Computed values

Task: estimate the LDA on r²SCAN+rVV10 geometries result for an isolated slab with 6 metal-atom layers built from bulk P21/c ZrO2 in the (001) orientation (2×1, bare, 1 Hf for Zr per cell (54 Å²), dopants in the topmost cation layer) (remark: not checked against measurements).
Answer: solution energy (taking up monoclinic HfO2 and giving off monoclinic ZrO2) 0.102 eV per Hf and change in vacuum-level offset upon doping (face nearer the dopants minus far face) 0.04 eV

Task: estimate the one-shot HSE06 on r²SCAN+rVV10 orbitals and geometries result for an unsupported (0001) film of hexagonal (P-3m1) La2O3, 6 cation layers thick (indexed on a 3.9 × 3.9 × 6.1 Å cell, 2×2 cell, bare, doped with 1 Hf for La and 1 N for O per 53 Å² cell, dopants in the middle layers) (remark: not checked against measurements).
Answer: solution energy (taking up monoclinic HfO2 and NH3 and giving off hexagonal La2O3 and H2O) 3.500 eV per Hf